rhombohedral LaHf2Zn9 [R-3m], neutral V_Hf defect, cell size N_atoms = 36
functional: r2SCAN+D3(BJ)-ATM
density of states within about 0.4 eV of the Fermi level: 0.524 states/eV per atom

rhombohedral NbMoCo4 [R-3m], neutral V_Co defect (site 1 of 3), cell size N_atoms = 36
functional: HSE12s
density of states within about 0.4 eV of the Fermi level: 0.390 states/eV per atom
spin polarisation near the Fermi level: 20.49 %
net spin moment of the cell: 53.39 μB
largest spin moment on one atom: 2.337 μB

monoclinic Sn3AsTe2 [C2/m]
functional: DFT (r2SCAN)
volume: 29.1 Å³/atom

orthorhombic Mg5Rh6Cu [Immm], (001) face, 19.4-Å-thick slab
functional: r2SCAN+SOC
work function: 4.26 eV